Simulation summary

[HISS] In₇GaAsSb₇ in Cm, No. 8, P_Sb center (site 1 of 7), 1-in-21 replacement: calculated widest gap near the Fermi level = 0.367 eV, calculated gap between filled and empty levels = 0.367 eV
[r2SCAN+rVV10] CsRbK₄Br₆ in C2/m, No. 12: calculated band gap = 4.83 eV
[r2SCAN] (010)-oriented Rb₂CaSn₂Se₄ surface in C2/m, No. 12, thickness t = 6.2 Å (remark: doubtful: the cell's symmetry or starting geometry may have kept it from a lower structure): mean distance to the nearest neighbour = 2.776 Å, distance between the film's outermost nuclei = 4.264 Å, shortest distance between two atoms = 2.459 Å
[MS-PBEl] ZrO2 in P42/nmc, Re substituting for Zr, 1 in 16: net spin moment of the cell = 0.999 μB, largest spin moment on one atom = 0.819 μB
[LDA] Tl₂ZnSiTe₄ in I-42m, No. 121, V_Tl× center, 32-atom simulation cell, with respect to the elemental phases: defect formation energy = 0.95 eV
[r2SCAN-L] Y₃Au₂Al₃ in P-62m, No. 189, Pt_Au center, 25% Pt-doped: density of states within about 0.4 eV of the Fermi level = 0.645 states/eV per atom
[HSE06] (100)-oriented Sc₂Co₂Zn surface in Immm, No. 71, thickness t = 5.9 Å: work function = 3.99 eV
[r2SCAN+rVV10] Pb₂Bi₂AsPO₁₀ in P1, No. 1: hole mass (harmonic mean over directions) = 2.412 m_e, energy of mixing from PbBiPO5 and PbBiAsO5 in the P-1 structure = 3.405 meV/atom
[PBEsol] Au5SnAs2 in Immm: lattice constant a = 3.977 Å, lattice constant b = 5.580 Å, lattice constant c = 14.01 Å, density = 13.39 g/cm³, mean distance to the nearest neighbour = 2.679 Å, mean distance from Au to its 9 nearest neighbours = 2.868 Å
[r2SCAN] BaCu₂Al₃ in Cmcm, No. 63, V_Cu× center, 24-atom host supercell: mean outward shift of the defect site's first shell of neighbours = -0.027 Å, largest shift of a host atom = 0.064 Å
[PBEsol] (001)-oriented RbBS₃ surface in P2₁/c, No. 14, thickness t = 5.6 Å: ionization potential = 4.77 eV
[HSE06] YbAl₃, (311) film, ca. 8 Å thick: work function = 3.47 eV